Computed values

1. (010)-oriented BeSiAsP surface in Cc, BeP-terminated, with SiAs beneath, from the bulk band edges: HSE06 E_vac − E_CBM 4.08 eV
2. (100)-oriented KY(SeO₃)₂ surface in Pnma, Se-terminated, with O, 2 O and Y beneath, from the bulk band edges: r2SCAN E_vac − E_CBM 1.65 eV
3. barium thulium copper oxide Ba₂TmCu₃O₆ in P4/mmm, (102) surface plane, terminated by a half-occupied layer of Tm, with O beneath, from the bulk band edges: r2SCAN (remark: 4f levels left out) E_vac − E_CBM 3.61 eV
4. copper nickel oxide CuNiO₂ in C2/m, (112̄) surface plane, O-terminated, with CuNi beneath, from the bulk band edges: HSE06 E_vac − E_CBM 2.54 eV
5. dysprosium aluminum chloride DyAl₃Cl₁₂ in P3₁12, (101̄2) surface plane, Cl-terminated, with Cl and 2 Cl beneath, from the bulk band edges: HSE06 (remark: 4f levels left out) E_vac − E_CBM 3.16 eV
6. CuNb3O8 in P21/c, (10-1) surface, ending in 4 O over Nb, from the bulk band edges: r2SCAN E_vac − E_CBM 4.68 eV
7. (210)-oriented ordered Ba₀.₂₅Sr₀.₇₅O surface in Pm3̄m, terminated by BaO (out of BaSrO₂), with Sr₂O₂ beneath, from the bulk band edges: HSE06 E_vac − E_CBM -0.47 eV
8. (010)-oriented ordered MgTe₀.₇₅S₀.₂₅ surface in Pmn2₁, Mg-terminated, with Te beneath, from the bulk band edges: HSE06 E_vac − E_CBM 3.05 eV